Simulation summary

Within DFT-r2SCAN, tetragonal Fe3CoAl4 [P4/mmm, no. 123] is found to have an enthalpy of formation of -0.30 eV per atom.

The (100) surface of cubic La3Sn [Pm-3m, no. 221] was studied in r2SCAN+rVV10, where its specific surface energy equals 0.95 J/m^2.